First-principles data

With r²SCAN, we obtain for V2Mn4Al3 [P-3m1] a mean energy of a set of vacancies of 1.44 eV.

Calculations on Ho2Rh3Ga [R-3m] with r²SCAN yield a mean energy of a set of vacancies of 1.54 eV.

With r²SCAN, we obtain for La5Sn2Bi2 [Cmce] a mean energy of a set of vacancies of 1.49 eV.

Calculations on L12 ZrAl3 [Pm-3m] with r²SCAN yield a mean energy of a set of vacancies of 0.68 eV.

Calculations on Ra₃Zn₂Ga [No. 15] with r²SCAN yield a mean energy of a set of vacancies of 0.94 eV.

With r²SCAN, we obtain for CaAg₄Al [No. 65] a mean energy of a set of vacancies of 0.96 eV.

Calculations on YCu4Al8 [I4/mmm] with r²SCAN yield a mean energy of a set of vacancies of 0.54 eV.

Calculations on TaMo₄ [No. 139] with r²SCAN yield a mean energy of a set of vacancies of 3.78 eV.

With r2SCAN+rVV10, we obtain for MgTi₄Co₅ [No. 123] a mean energy of a set of vacancies of 1.58 eV.

Calculations on Co₃Al₃Si [No. 166] with r²SCAN yield a mean energy of a set of vacancies of 1.05 eV.

Calculations on Dy₂Cd₃ [No. 63] with r²SCAN yield a mean energy of a set of vacancies of 1.28 eV.

Calculations on Zr₅Ir₃ [No. 193] with r²SCAN yield a mean energy of a set of vacancies of 1.38 eV.

Calculations on Y4Ga3Si [Pmm2] with r²SCAN yield a mean energy of a set of vacancies of 2.18 eV.

With PBEsol, we obtain for CaAc₃ [No. 194] a mean energy of a set of vacancies of 1.57 eV.

With r²SCAN, we obtain for Zn₅Al₇ [No. 164] a mean energy of a set of vacancies of 0.55 eV.

Calculations on Sc₅Si₆ [No. 65] with r²SCAN yield a mean energy of a set of vacancies of 0.94 eV.